Relaxed structures from a DFT study of these cases:
- C on O's site with added H near the interface of amorphous Al2O3 on amorphous InGaZnO4
- C on O's site near the interface of amorphous Al2O3 on amorphous InGaZnO4

They can include metastable forms and reference structures, such as a clean host or a free molecule. Learned potentials proposed many of the starting structures, and made any amorphous part.

A periodic cell (Al52CGa20HIn20O157Zn20, charge +2, net moment 1 μB), relaxed in r2SCAN:
271
Lattice="11 0 0 0 11 0 0 0 25.6374" pbc="T T T"
O 7.568 9.403 0.159
O 0.424 10.036 0.199
In 2.485 3.859 0.425
O 5.761 7.088 0.628
Zn 3.467 0.573 0.706
Zn 6.618 10.889 0.807
In 9.495 9.319 0.904
Ga 5.601 5.191 1.024
In 3.666 7.513 1.035
O 5.756 3.134 1.099
O 3.763 5.355 1.212
O 1.498 7.818 1.15
O 9.027 3.999 1.308
In 0.244 6.194 1.359
Zn 10.71 3.064 1.508
O 10.984 1.17 1.568
O 3.405 9.819 1.562
O 2.954 2.201 1.68
Zn 1.525 9.682 1.849
O 9.269 6.557 2.134
O 0.898 4.395 2.277
O 5.721 0.281 2.439
O 8.764 10.609 2.436
Ga 5.908 2.133 2.585
C 9.217 7.749 2.741
Zn 8.226 4.931 2.826
O 6.321 5.389 2.823
H 8.194 8.081 2.952
Ga 10.332 0.344 3.056
O 4.312 7.66 3.075
O 7.502 1.949 3.444
Ga 2.853 2.074 3.491
O 0.442 9.828 3.465
In 4.249 9.863 3.51
O 0.919 6.746 3.612
O 4.665 2.655 3.887
Zn 4.927 4.684 4.039
Ga 1.292 4.867 4.029
Ga 10.674 8.121 4.038
O 2.901 0.373 4.106
In 7.353 10.865 4.099
Zn 2.793 7.151 4.191
In 6.023 7.277 4.325
O 9.281 4.443 4.363
O 1.717 3.032 4.548
O 6.006 9.349 4.472
O 10.326 1.347 4.569
Zn 8.761 2.621 4.619
O 3.15 5.248 4.569
Zn 1.613 10.266 5.039
O 2.919 8.837 5.094
O 7.844 6.955 5.202
O 6.163 4.165 5.536
O 8.728 10.065 5.489
Ga 5.516 2.435 5.638
O 6.543 0.96 5.824
Zn 0.128 3.01 5.824
O 0.796 4.984 5.904
O 10.719 8.251 5.852
In 8.273 5.095 6.052
O 5.007 6.804 6.142
In 9.823 0.475 6.513
In 2.715 4.124 6.45
O 3.956 2.33 6.629
O 9.323 2.624 6.61
In 8.677 8.283 6.684
Zn 0.294 6.606 6.791
O 0.894 10.801 6.777
In 3.874 8.328 6.916
Zn 2.569 0.99 7.227
O 4.145 10.434 7.286
O 1.327 2.662 7.362
Zn 5.631 5.468 7.452
O 9.445 6.354 7.454
O 1.78 7.697 7.625
In 6.342 10.866 7.609
O 7.038 8.88 7.847
O 7.392 4.519 7.851
Ga 0.833 9.295 7.903
O 3.994 4.525 8.037
O 8.455 0.45 8.12
In 8.066 2.588 8.432
O 6.047 1.911 8.544
Ga 4.369 2.75 8.602
O 10.128 9.078 8.623
O 4.199 8.361 9.036
O 3.291 1.208 9.148
Zn 8.54 5.55 9.078
In 0.354 3.107 9.174
Ga 3.882 10.256 9.187
O 5.929 6.169 9.325
O 1.966 9.784 9.35
O 10.969 1.105 9.57
O 9.433 3.786 9.563
Zn 2.308 7.63 9.595
In 6.296 8.211 9.696
O 5.678 10.458 9.794
In 9.34 10.943 9.992
O 1.911 3.965 10.105
Zn 1.649 0.463 10.228
O 8.356 7.1 10.249
Ga 10.031 7.917 10.15
O 4.636 3.431 10.415
Ga 4.755 5.308 10.426
O 0.54 6.941 10.376
Zn 6.088 1.306 10.524
O 8.034 1.526 10.54
O 3.251 6.44 10.8
Ga 3.019 2.987 11.313
O 9.803 9.399 11.3
In 1.355 5.404 11.646
In 9.119 2.821 11.747
O 2.182 1.425 11.753
O 5.904 8.542 11.941
O 3.376 9.39 11.851
Zn 7.567 6.311 11.99
Ga 4.252 7.558 12.005
O 10.935 3.726 12.081
O 5.484 5.977 12.074
O 5.191 1.278 12.22
O 8.132 4.55 12.393
Zn 4.986 10.377 12.396
O 2.922 4.248 12.606
O 10.131 1.13 12.782
Ga 0.952 1.286 13.108
Ga 9.814 8.943 13.097
O 8.307 7.777 13.203
Ga 2.279 9.126 13.338
O 0.554 8.251 13.409
Zn 4.407 4.962 13.494
O 3.266 7.351 13.514
Ga 5.934 2.058 13.681
O 7.799 2.2 13.74
O 0.631 5.575 13.662
Al 10.978 3.982 13.847
Ga 6.702 8.469 13.767
O 1.491 10.749 13.937
O 5.898 3.854 14.031
O 6.242 10.223 14.044
Al 7.757 4.089 14.062
O 0.992 2.635 14.329
O 9.492 9.938 14.581
Al 0.656 6.965 14.656
In 9.293 1.062 14.799
O 9.476 3.864 14.814
O 7.471 5.601 15.037
O 3.109 9.245 15.102
O 5.75 7.639 15.214
Al 3.66 7.527 15.333
O 5.317 1.469 15.361
O 4.152 5.719 15.374
O 10.208 7.227 15.597
O 1.986 6.776 15.748
Al 1.935 10.434 15.68
Al 6.171 10.944 15.657
O 3.064 3.414 15.84
Al 5.848 5.701 15.857
Al 9.831 8.97 16.041
Al 1.385 2.542 16.1
Al 2.485 5.065 16.114
Al 8.651 6.486 16.061
O 7.816 0.287 16.218
O 2.221 1.011 16.297
O 10.526 1.882 16.414
Al 4.59 2.768 16.41
O 0.694 4.271 16.409
O 8.199 8.248 16.36
O 0.453 9.657 16.391
Al 9.848 3.584 16.672
O 5.75 4.101 16.792
O 5.53 9.774 16.795
Al 6.521 8.243 16.924
O 8.077 2.773 17.191
O 8.918 5.129 17.194
O 3.976 7.692 17.279
O 6.657 6.413 17.37
Al 7.302 4.274 17.619
O 2.706 10.159 17.683
Al 7.901 1.132 17.769
Al 4.188 9.335 17.839
O 4.272 1.902 17.902
O 2.603 5.232 17.875
Al 2.608 1.035 18.141
O 1.519 2.531 18.11
Al 0.966 9.564 18.106
Al 2.765 6.897 18.328
O 10.257 3.473 18.547
Al 1.134 4.322 18.479
O 1.38 7.929 18.575
O 10.186 9.063 18.591
O 6.487 0.523 18.668
Al 10.88 1.789 18.716
O 6.773 8.516 18.707
O 9.317 0.796 18.763
O 0.848 0.185 18.869
O 0.095 5.724 18.899
Al 7.218 6.801 19.123
O 7.474 4.675 19.332
Al 9.455 5.016 19.264
Al 10.695 7.411 19.288
Al 5.071 1.46 19.43
O 8.937 6.801 19.374
O 4.574 9.338 19.622
Al 9.484 10.285 19.661
Al 6.399 9.96 19.786
O 3.357 0.816 19.879
O 3.51 6.759 19.926
O 1.881 4.259 20.257
O 5.974 6.376 20.321
O 5.914 2.785 20.388
O 0.421 1.9 20.512
O 8.001 10.153 20.53
Al 0.957 0.186 20.749
Al 6.116 4.61 20.701
Al 4.871 7.75 20.713
O 2.031 9.732 20.842
O 5.58 0.309 20.917
O 9.741 4.703 21.044
Al 2.972 5.457 20.976
O 0.113 7.441 21.014
Al 3.73 10.382 20.968
O 10.429 10.355 21.107
Al 1.348 3.034 21.414
O 6.228 8.728 21.466
O 4.388 4.555 21.598
Al 6.486 1.668 21.695
Al 0.158 5.756 21.828
Al 1.674 8.147 21.751
O 3.662 8.33 21.966
O 1.94 6.321 22.106
Al 7.645 9.492 22.117
O 8.184 2.12 22.165
Al 8.737 3.868 22.217
O 7.154 4.721 22.219
O 2.736 2.395 22.373
O 1.005 0.405 22.583
O 0.643 4.059 22.613
O 3.856 10.892 22.793
Al 4.132 3.336 22.857
Al 10.644 10.175 22.869
O 9.105 9 23
O 5.575 2.295 23.1
O 7.074 10.967 23.116
Al 2.479 0.88 23.29
O 10.27 6.026 23.343
O 0.79 8.81 23.285
O 5.102 6.461 23.519
Al 6.618 5.711 23.593
Al 4.165 7.891 23.578
Al 8.371 1.161 23.702
Al 5.346 10.741 23.73
Al 9.435 7.442 23.831
O 9.245 3.767 23.944
O 9.912 0.414 24.157
Al 10.987 4.303 24.205
O 7.705 7.036 24.157
O 5.404 9.05 24.244
O 4.01 3.39 24.631
O 2.881 8.04 24.743
O 2.125 0.811 24.974
Al 5.61 2.516 24.995
O 6.618 4.596 25.013
Al 1.114 8.425 25.018
O 7.492 1.912 25.068
Al 6.613 8.082 25.129
O 5.182 0.705 25.242
O 0.375 2.776 25.231
O 1.025 5.248 25.313
Al 0.366 0.922 25.397
Ga 8.166 3.617 25.435
O 10.319 7.741 25.357

A periodic cell (Al52CGa20HIn20O157Zn20, charge +2, net moment 1 μB), relaxed in r2SCAN:
271
Lattice="11 0 0 0 11 0 0 0 25.6374" pbc="T T T"
O 7.602 9.409 0.181
O 0.428 10.048 0.228
In 2.516 3.872 0.45
O 5.789 7.106 0.642
Zn 3.481 0.563 0.703
Zn 6.583 10.836 0.833
Ga 5.644 5.204 1.048
In 3.695 7.526 1.045
In 9.52 9.314 0.97
O 5.813 3.125 1.121
O 1.524 7.83 1.146
O 3.803 5.366 1.226
O 9.047 3.979 1.321
In 0.277 6.199 1.338
Zn 10.729 3.059 1.529
O 10.998 1.169 1.613
O 3.443 9.817 1.576
O 2.994 2.192 1.667
Zn 1.561 9.691 1.861
O 0.938 4.398 2.247
O 9.32 6.505 2.171
O 5.759 0.274 2.466
O 8.833 10.565 2.546
Ga 5.999 2.116 2.604
O 6.377 5.384 2.839
C 9.264 7.706 2.754
Zn 8.272 4.851 2.878
H 8.241 8.03 2.981
Ga 10.38 0.37 3.14
O 4.375 7.667 3.085
O 7.579 1.925 3.483
Ga 2.935 2.053 3.477
O 0.487 9.822 3.474
In 4.313 9.859 3.529
O 0.993 6.741 3.589
O 4.735 2.644 3.888
Ga 1.354 4.863 3.996
Ga 10.739 8.098 4.03
O 2.96 0.363 4.125
Zn 4.984 4.676 4.052
Zn 2.859 7.149 4.209
In 7.449 10.847 4.2
In 6.088 7.276 4.341
O 9.277 4.33 4.431
O 1.779 3.025 4.484
O 6.074 9.348 4.496
O 3.202 5.242 4.556
O 10.35 1.315 4.691
Zn 8.711 2.521 4.837
Zn 1.653 10.24 5.031
O 2.987 8.832 5.114
O 7.91 6.97 5.228
O 6.202 4.155 5.559
Ga 5.559 2.422 5.653
Zn 0.167 2.923 5.713
O 8.777 10.13 5.693
O 10.785 8.211 5.836
O 6.628 0.985 5.887
O 0.814 4.942 5.854
In 8.304 5.107 6.077
O 5.054 6.772 6.137
In 2.738 4.105 6.407
O 3.981 2.315 6.596
In 8.749 8.285 6.749
In 9.906 0.453 6.835
O 9.393 2.571 6.769
Zn 0.337 6.557 6.766
O 0.981 10.751 6.78
In 3.95 8.303 6.935
Zn 2.652 0.922 7.152
O 1.374 2.627 7.271
O 4.22 10.404 7.313
Zn 5.646 5.437 7.464
O 9.499 6.31 7.462
O 1.856 7.613 7.605
In 6.407 10.853 7.677
O 7.018 8.834 7.846
Ga 0.891 9.203 7.845
O 7.417 4.519 7.877
O 3.982 4.509 8.024
O 8.42 0.423 8.365
O 6.012 1.915 8.548
In 8.038 2.594 8.505
O 10.175 8.967 8.492
Ga 4.335 2.733 8.578
In 0.332 3.12 8.994
O 3.276 1.188 9.094
Zn 8.568 5.564 9.086
O 4.215 8.328 9.063
Ga 3.886 10.219 9.212
O 10.908 1.075 9.283
O 5.915 6.135 9.342
O 1.973 9.745 9.324
O 9.479 3.829 9.604
Zn 2.297 7.581 9.594
In 6.309 8.185 9.698
O 5.651 10.461 9.881
Zn 1.589 0.5 10.029
O 1.8 3.959 10.095
Ga 10.021 7.956 10.081
O 8.342 7.119 10.238
In 9.349 0.212 10.375
O 4.561 3.405 10.412
Ga 4.72 5.282 10.417
O 0.508 6.947 10.381
Zn 5.999 1.382 10.531
O 7.917 1.761 10.607
O 3.211 6.39 10.81
Ga 2.925 2.989 11.282
O 9.766 9.392 11.264
O 2.108 1.393 11.619
In 9.137 3.02 11.725
In 1.26 5.379 11.659
O 3.393 9.35 11.812
Zn 7.524 6.38 11.987
Ga 4.231 7.518 11.999
O 5.911 8.483 11.965
O 5.437 5.936 12.082
O 5.151 1.258 12.246
O 10.966 3.692 12.26
Zn 5.019 10.346 12.307
O 10.074 1.024 12.372
O 8.109 4.649 12.443
O 2.839 4.191 12.636
Ga 0.851 1.229 12.93
Ga 9.803 8.959 13.066
O 8.303 7.806 13.237
Ga 2.276 9.12 13.286
O 0.531 8.274 13.395
Zn 4.371 4.893 13.472
O 3.231 7.356 13.507
Ga 5.944 2.021 13.678
O 7.818 2.191 13.713
O 0.578 5.612 13.659
Ga 6.683 8.476 13.789
O 1.464 10.745 13.84
O 5.887 3.819 14.032
Al 0.032 3.994 14.072
Al 7.724 4.1 14.076
O 6.243 10.23 14.051
O 0.741 2.365 14.337
O 9.509 10.026 14.533
Al 0.632 7.001 14.644
In 9.297 1.133 14.81
O 9.396 3.806 14.854
O 7.441 5.611 15.054
O 3.068 9.254 15.083
O 5.719 7.636 15.227
O 4.113 5.71 15.347
Al 3.618 7.53 15.318
O 5.326 1.472 15.374
O 10.183 7.274 15.587
Al 1.879 10.45 15.587
O 1.955 6.786 15.744
Al 6.172 10.946 15.665
O 3.033 3.387 15.772
Al 5.808 5.728 15.849
O 0.646 4.246 16.012
Al 2.43 5.047 16.046
Al 8.63 6.521 16.05
Al 9.8 9.021 15.996
Al 1.363 2.502 16.06
O 7.819 0.321 16.224
O 2.201 0.984 16.285
O 8.168 8.293 16.327
Al 4.573 2.78 16.387
O 0.426 9.689 16.367
O 10.491 1.883 16.531
Al 9.79 3.596 16.683
O 5.716 4.129 16.792
O 5.516 9.776 16.798
Al 6.503 8.251 16.929
O 8.052 2.822 17.233
O 8.927 5.172 17.194
O 3.951 7.681 17.269
O 6.658 6.417 17.376
Al 7.272 4.342 17.615
O 2.701 10.166 17.716
Al 7.879 1.165 17.779
O 2.489 5.211 17.817
Al 4.167 9.327 17.835
O 4.251 1.927 17.89
O 1.516 2.584 18.04
Al 2.597 1.038 18.123
Al 0.961 9.585 18.081
Al 2.723 6.876 18.297
O 10.3 3.534 18.521
O 1.359 7.939 18.55
Al 10.859 1.8 18.627
O 10.19 9.099 18.605
O 6.465 0.54 18.661
Al 1.166 4.3 18.653
O 6.764 8.523 18.709
O 0.841 0.22 18.832
O 9.289 0.835 18.783
O 0.132 5.731 19
Al 7.22 6.815 19.137
O 7.476 4.718 19.336
Al 9.457 5.048 19.273
Al 10.7 7.446 19.306
Al 5.057 1.49 19.422
O 8.948 6.829 19.361
O 4.564 9.347 19.62
Al 9.476 10.317 19.665
Al 6.386 9.974 19.786
O 3.341 0.852 19.875
O 3.501 6.734 19.891
O 1.964 4.217 20.299
O 5.969 6.394 20.331
O 5.915 2.806 20.387
O 0.443 1.943 20.457
O 7.992 10.162 20.525
Al 0.958 0.223 20.719
Al 6.121 4.629 20.721
Al 4.855 7.764 20.698
O 2.031 9.758 20.838
O 5.566 0.331 20.908
O 9.726 4.724 21.05
Al 2.995 5.473 21.008
O 0.098 7.49 21.035
Al 3.727 10.418 20.954
O 10.428 10.402 21.102
Al 1.361 3.01 21.452
O 6.215 8.749 21.462
O 4.407 4.575 21.635
Al 6.49 1.679 21.693
Al 0.14 5.784 21.833
Al 1.672 8.174 21.759
O 3.649 8.305 21.963
O 1.92 6.332 22.091
Al 7.645 9.498 22.113
O 8.19 2.135 22.163
Al 8.741 3.881 22.233
O 7.159 4.736 22.235
O 2.755 2.408 22.413
O 1.01 0.46 22.553
O 0.629 4.065 22.605
O 3.859 10.886 22.789
Al 4.154 3.345 22.888
Al 10.652 10.212 22.862
O 9.115 9.019 22.99
O 5.584 2.287 23.108
O 7.082 10.98 23.103
Al 2.485 0.876 23.297
O 0.808 8.857 23.294
O 10.271 6.047 23.352
O 5.113 6.474 23.542
Al 6.63 5.728 23.614
Al 4.181 7.908 23.581
Al 8.382 1.17 23.7
Al 5.358 10.755 23.723
Al 9.448 7.469 23.84
O 9.258 3.777 23.954
O 9.928 0.429 24.154
Al 0.005 4.29 24.214
O 7.718 7.06 24.157
O 5.429 9.065 24.243
O 4.045 3.395 24.66
O 2.899 8.067 24.746
O 2.126 0.786 24.978
Al 5.635 2.505 25.019
O 6.646 4.623 25.038
Al 1.131 8.456 25.027
O 7.503 1.926 25.056
Al 6.636 8.098 25.139
O 5.196 0.698 25.247
O 0.384 2.768 25.244
O 1.06 5.244 25.295
Al 0.373 0.922 25.429
Ga 8.18 3.622 25.448
O 10.336 7.759 25.366

A periodic cell (Al52CGa20HIn20O157Zn20, charge +2, net moment 1 μB), relaxed in r2SCAN:
271
Lattice="11 0 0 0 11 0 0 0 25.6374" pbc="T T T"
Al 1.011 0.916 0.244
Ga 8.381 3.755 0.157
O 7.497 9.567 0.199
O 0.603 10.133 0.268
In 9.492 9.903 0.372
In 2.651 3.959 0.478
Zn 6.765 0.264 0.658
O 5.782 7.179 0.73
Zn 3.807 0.46 0.782
O 9.049 5.443 1.03
In 0.01 6.145 0.987
Ga 5.712 5.272 1.096
In 3.643 7.513 1.063
O 1.383 7.691 1.093
O 5.798 3.226 1.169
O 3.865 5.404 1.323
O 3.029 2.186 1.596
O 9.058 2.818 1.61
O 3.325 9.706 1.598
Zn 10.947 2.981 1.68
O 0.564 1.108 1.987
Zn 1.485 9.443 1.994
O 5.467 0.35 2.129
O 0.916 4.549 2.185
O 8.98 10.582 2.388
Ga 5.774 2.105 2.568
Zn 8.443 5.42 2.848
O 6.411 5.495 2.927
H 8.348 7.989 2.917
O 4.284 7.671 3.102
Ga 10.486 0.241 3.194
Ga 2.821 2.001 3.396
Zn 8.845 2.684 3.531
In 4.343 9.872 3.459
O 0.459 9.657 3.615
O 7.182 1.819 3.704
O 1.038 6.782 3.75
C 8.88 7.516 3.755
O 4.596 2.654 3.906
Ga 1.34 4.906 3.965
O 2.949 0.329 4.095
Zn 5.015 4.639 4.101
In 6.026 7.294 4.217
Ga 10.728 7.979 4.235
O 6.212 9.358 4.166
O 9.245 4.406 4.29
Zn 2.871 7.14 4.314
In 7.612 10.84 4.322
O 1.656 3.012 4.35
O 10.075 1.387 4.574
O 3.21 5.206 4.6
O 8.092 7.227 4.837
Zn 1.744 10.179 5.077
O 3.107 8.825 5.194
Ga 5.625 2.282 5.559
Zn 0.1 2.847 5.611
O 6.264 4.041 5.558
O 8.925 10.07 5.746
O 0.77 4.849 5.841
O 6.553 0.782 5.968
In 8.405 4.556 6.144
O 5.245 6.79 6.112
O 10.854 8.159 6.063
In 2.723 3.974 6.343
O 4.035 2.23 6.57
Zn 0.319 6.406 6.833
O 0.955 10.704 6.761
In 9.907 0.532 6.888
In 8.802 8.261 6.895
O 9.545 2.712 6.98
In 3.994 8.203 7.005
Zn 2.687 0.837 7.152
O 1.377 2.506 7.168
O 9.348 6.168 7.322
Zn 5.656 5.347 7.42
O 4.192 10.315 7.387
O 1.881 7.489 7.633
Ga 0.849 9.082 7.748
In 6.345 10.795 7.779
O 7.355 4.388 7.926
O 3.968 4.46 7.947
O 7.006 8.762 7.85
O 8.389 0.383 8.377
Ga 4.329 2.688 8.532
O 5.986 1.847 8.619
In 8.002 2.52 8.635
O 10.164 8.874 8.552
In 0.23 3.096 8.829
O 3.261 1.144 9.095
Zn 8.477 5.518 9.081
O 4.214 8.253 9.119
O 10.854 1.033 9.182
O 5.906 6.079 9.31
O 1.917 9.676 9.283
Ga 3.831 10.136 9.285
Zn 2.247 7.53 9.61
O 9.44 3.82 9.669
In 6.305 8.123 9.731
Zn 1.536 0.47 9.945
O 5.631 10.388 9.915
O 1.679 3.907 10.022
O 8.314 7.072 10.243
Ga 10 7.909 10.157
In 9.356 0.173 10.388
O 4.501 3.385 10.365
Ga 4.698 5.251 10.399
O 0.469 6.879 10.395
Zn 5.951 1.335 10.565
O 7.89 1.696 10.667
O 3.182 6.342 10.811
Ga 2.849 2.963 11.185
O 9.725 9.354 11.298
O 2.058 1.361 11.55
In 1.206 5.308 11.646
In 9.132 2.987 11.753
O 3.394 9.338 11.768
Zn 7.505 6.357 12.027
Ga 4.213 7.478 11.988
O 5.903 8.437 11.996
O 5.415 5.893 12.064
O 10.084 0.985 12.304
O 5.139 1.222 12.276
O 10.969 3.628 12.313
Zn 5.021 10.307 12.338
O 8.121 4.636 12.465
O 2.806 4.133 12.583
Ga 0.838 1.241 12.897
Ga 9.793 8.966 13.109
O 8.302 7.795 13.261
Ga 2.275 9.127 13.262
O 0.529 8.286 13.388
Zn 4.338 4.823 13.454
O 3.214 7.372 13.495
O 0.531 5.611 13.644
Ga 5.97 1.994 13.681
O 7.847 2.181 13.724
Ga 6.685 8.467 13.815
O 1.488 10.763 13.807
O 5.886 3.796 14.019
Al 0.011 3.99 14.112
Al 7.718 4.097 14.096
O 6.261 10.227 14.065
O 0.62 2.289 14.374
Al 0.626 7.004 14.628
O 9.516 10.041 14.569
In 9.342 1.152 14.852
O 9.375 3.818 14.897
O 7.427 5.627 15.05
O 3.078 9.27 15.066
O 5.705 7.64 15.238
O 4.106 5.712 15.314
Al 3.61 7.54 15.307
O 5.342 1.472 15.378
O 10.189 7.297 15.591
Al 1.893 10.475 15.556
O 3.029 3.391 15.741
O 1.951 6.79 15.725
Al 6.196 10.955 15.681
Al 5.794 5.752 15.848
O 0.657 4.252 15.973
Al 2.432 5.055 16.035
Al 8.635 6.535 16.033
Al 1.347 2.51 16.073
Al 9.81 9.037 16.051
O 7.84 0.352 16.238
O 2.2 1.004 16.278
O 8.16 8.298 16.326
O 0.451 9.717 16.349
Al 4.58 2.799 16.363
O 10.482 1.912 16.594
Al 9.755 3.615 16.725
O 5.713 4.152 16.777
O 5.523 9.782 16.798
Al 6.501 8.254 16.944
O 8.917 5.207 17.201
O 8.037 2.869 17.274
O 3.935 7.698 17.262
O 6.635 6.428 17.392
Al 7.25 4.4 17.639
O 2.719 10.208 17.721
Al 7.885 1.203 17.791
O 2.483 5.228 17.807
Al 4.167 9.343 17.829
O 4.26 1.974 17.875
O 1.521 2.614 18.037
Al 2.613 1.079 18.116
Al 0.978 9.626 18.061
Al 2.708 6.895 18.293
O 10.306 3.569 18.54
O 1.362 7.983 18.539
O 10.177 9.131 18.542
O 6.456 0.576 18.629
Al 10.862 1.823 18.634
Al 1.161 4.329 18.666
O 6.747 8.544 18.718
O 0.843 0.238 18.839
O 9.288 0.868 18.799
O 0.132 5.772 18.967
Al 7.222 6.841 19.164
Al 9.46 5.091 19.293
Al 10.708 7.481 19.293
Al 5.084 1.57 19.411
O 7.479 4.799 19.355
O 8.956 6.88 19.37
O 4.549 9.393 19.62
Al 9.48 10.334 19.646
Al 6.375 10.025 19.768
O 3.344 0.941 19.859
O 3.474 6.767 19.891
O 1.95 4.245 20.316
O 5.96 2.88 20.378
O 5.972 6.454 20.376
O 0.458 1.953 20.457
O 7.987 10.186 20.492
Al 0.955 0.241 20.739
Al 4.831 7.808 20.709
Al 6.158 4.693 20.785
O 5.582 0.421 20.87
O 2.069 9.814 20.874
Al 3.749 10.525 20.902
O 9.74 4.757 21.048
Al 2.972 5.514 21.025
O 0.131 7.531 21.016
O 10.435 10.407 21.088
Al 1.359 3.025 21.454
O 6.156 8.842 21.472
O 4.404 4.637 21.63
Al 6.535 1.757 21.701
Al 1.685 8.193 21.77
Al 0.081 5.83 21.876
O 3.616 8.214 22.003
O 1.86 6.302 22.134
Al 7.612 9.568 22.09
O 8.231 2.253 22.228
O 7.211 4.831 22.313
Al 8.836 4.022 22.39
O 2.751 2.453 22.457
O 0.964 0.507 22.617
O 0.521 3.985 22.622
O 3.875 10.913 22.707
Al 4.163 3.418 22.89
O 9.065 9.013 22.913
Al 10.609 10.22 22.854
O 7.047 0.075 23.044
O 5.64 2.451 23.075
Al 2.507 0.873 23.282
O 10.036 6.072 23.267
O 0.81 8.897 23.288
Al 4.17 7.881 23.619
Al 8.35 1.27 23.738
Al 6.64 5.757 23.724
O 5.08 6.433 23.681
Al 5.345 10.779 23.682
Al 9.33 7.51 23.824
O 9.701 0.214 24.185
O 9.346 3.669 24.157
O 7.631 7.163 24.23
Al 0.126 3.91 24.291
O 5.369 9.1 24.254
O 4.11 3.538 24.653
O 2.873 8.057 24.774
O 2.476 0.703 24.989
Al 5.731 2.675 24.985
Al 1.132 8.506 25.013
O 5.24 0.837 25.101
O 6.747 4.604 25.12
O 7.511 1.957 25.155
O 1.085 5.089 25.179
Al 6.58 8.206 25.218
O 10.254 7.978 25.301
O 0.565 2.553 25.385
